Calculated properties

- La3Ni3Ge2, film with its surfaces parallel to the (001) planes, ~8 Å thick, indexed on the ordered crystal's axes, outermost La replaced by Sc: DFT (r2SCAN) density of states within about 0.2 eV of the Fermi energy 1.149 states/eV per atom
- AlPSiS, neutral Si vacancy in a sheet, cell size N_atoms = 48: HSE12s (remark: doubtful) EA 5.63 eV
- Mg2CdHgTe4(11-20) [P3m1, No. 156], 6.9 Å slab: hybrid DFT (HSE06) calculated direct gap E_g,dir 2.552 eV
- zinc telluride (ZnTe) [P42/mnm, No. 136]: DFT-LDA (remark: doubtful: it includes the strain energy of another functional's geometry) formation enthalpy -0.31 eV/atom; vs experiment: ZnTe (zincblende (B3), F-43m): formation enthalpy -120 kJ/mol (298 K)
- Fe2Ni7(0001) [P-31m, No. 162], 6.0 Å slab: optB88-vdW workfunction 4.79 eV
- MgRuFeP2 [I-4m2, No. 119], neutral Ru vacancy, supercell size: 25 atoms, reference: pure elements: DFT-LDA (remark: doubtful: it includes the strain energy of another functional's geometry) formation enthalpy 1.48 eV
- FeCo6Pd [P3m1, No. 156]: PET-OMat-S (machine-learned potential) K_0 158 GPa
- Ir3RuO8 [Immm, No. 71]: r2SCAN+rVV10 density of states within about 0.4 eV of the Fermi energy 0.451 states/eV per atom, RuO2–IrO2 mixing energy (P42/mnm endmembers as reference) -8.392 meV per atom
- K2NiF4-type dicalcium silicate, Pd-for-Ca substitution, doped with 10% palladium: PBEsol+DMFT largest persistent d-electron local moment in the paramagnet 1.719 μ_B, largest equal-time local magnetic moment of any d shell 1.786 μ_B
- SnGe2C2Si7 [Cm, No. 8]: PET-OMat-S (machine-learned potential) formation enthalpy 0.27 eV/atom
- Ba2SH2(10-11) [P-3m1, No. 164], 10.2 Å slab: DFT (r2SCAN) γ_surf 0.73 J m⁻²
- Ti2TaAl9 [Fmmm], neutral Al vacancy (site 2 of 4), 36-atom cell: hybrid DFT (HSE06) density of states within about 0.4 eV of the Fermi energy 0.303 states/eV per atom
- Sc2Cu2Zn3 [C2/m, No. 12]: DFT (r2SCAN) calculated electronic band gap 0.00 eV
- Ca2MgPt4Al3 [P-4m2], neutral Pt vacancy (site 3 of 3), 40-atom cell: DFT-LDA density of states within about 0.4 eV of the Fermi energy 0.451 states/eV per atom
- Cs2La2SnPbF12 [P3, No. 143]: DFT (PBEsol) formation enthalpy -3.23 eV/atom
- Pb6SnSe7 [C2/m, No. 12], neutral Pb-on-Se antisite (site 1 of 4), supercell size: 42 atoms, reference: pure elements: hybrid DFT (HSE06) (remark: doubtful: it includes the strain energy of another functional's geometry) formation enthalpy 3.28 eV
- MgAgCl3 [P21/m, No. 11]: DFT (PBEsol) lowest zone-center optical phonon frequency (negative if imaginary) 16.51 1/cm
- Mn3Ga2Al(100) [Cmmm, No. 65], 7.6 Å slab: GAM (remark: doubtful) density of states within about 0.2 eV of the Fermi energy 0.779 states/eV per atom, degree of spin polarisation around E_F -39.44 %
- In5GaAsSb5 [P3m1, No. 156], Te-for-As substitution, sublattice concentration 1/4: DFT (PBEsol) (remark: doubtful) substitution energy E_sub -0.02 eV
- copper(I) dicyanamide (CuC2N3) [Cmcm, No. 63], Ir-for-Cu substitution, sublattice concentration 1/6: TM net spin magnetisation per cell 1.999 μ_B, max. atomic spin moment m_s 1.230 μ_B
- NaMg2AlS4 [I-42m, No. 121]: PET-MAD-S 1.6 (machine-learned potential) second-order elastic constant C44 30.25 GPa, ν_VRH 0.340, polycrystalline longitudinal sound velocity 6.069 km s⁻¹, shear sound speed (polycrystalline) 2.987 km s⁻¹, elastic Debye temperature θ_D 352.2 K
- TiTaMo3(100) [Fmm2, No. 42], 9.5 Å slab: DFT (PBEsol) density of states within about 0.2 eV of the Fermi energy 1.192 states/eV per atom
- Sr3Ti2AlO9 [P-3m1], Nb substituting for Ti, 1 in 6: hybrid DFT (HSE06) density of states within about 0.4 eV of the Fermi energy 0.264 states/eV per atom
- Nb2Au [P4/nmm, No. 129]: DFT (r2SCAN) lattice parameter a 3.378 Å, cell length c 9.370 Å, ρ_calc 11.89 g cm⁻³, mean NN distance 2.834 Å, minimum nearest-neighbour distance 2.817 Å
- black zinc diphosphide, Ag-for-Zn substitution (site 2 of 2), sublattice concentration 1/16: DFT (PBEsol) (remark: doubtful) substitution energy E_sub 1.02 eV
- USbBi [P4/nmm], neutral Bi vacancy, 24-atom cell, from the pure elements: BEEF-vdW (remark: doubtful: it includes the strain energy of another functional's geometry) formation enthalpy 0.89 eV
- ordered Ta2Te2.5Se0.5 [Pm, No. 6]: SOGGA (remark: doubtful: it includes the strain energy of another functional's geometry) Ta2Se3–Ta2Te3 mixing energy (P21/m endmembers as reference) -25.89 meV per atom
- Al5P3AsSb [R3m, No. 160], O-for-P substitution (site 2 of 3), sublattice concentration 1/12: DFT (r2SCAN) max. atomic spin moment m_s 0.173 μ_B
- FeSi-type PdAl: MEAM (force field) atomic volume 13.6 Å³/atom
- GdCoSi3 [Fmm2, No. 42]: PBEsol+U net spin moment 1.40 μB per atom
- PdAuIn2(110) [Fm-3m, No. 225], 7.0 Å slab: MACE-MPA-0 (machine-learned potential) γ_surf 0.42 J m⁻²
- Cd3ZnS3Te [Cm, No. 8]: Stillinger-Weber (force field) G_VRH 34.45 GPa, VRH-averaged elastic modulus E 87.50 GPa, ν_VRH 0.270, polycrystalline longitudinal sound velocity 4.639 km s⁻¹, shear sound speed (polycrystalline) 2.604 km s⁻¹, elastic Debye temperature θ_D 292.8 K